DFT results

scalar-relativistic r2SCAN run on isolated neutral Sc–Hf diatomic system, most stable electronic state found, plus sign indicates excess positive charge on the Hf side finished: electric dipole moment at an internuclear distance of 1.3 Å = -0.64 D, electric dipole moment at an internuclear distance of 1.4 Å = -0.88 D, electric dipole moment at an internuclear distance of 1.5 Å = -1.49 D, electric dipole moment at an internuclear distance of 1.6 Å = -1.71 D, electric dipole moment at an internuclear distance of 1.8 Å = -3.99 D, electric dipole moment at an internuclear distance of 2 Å = -3.46 D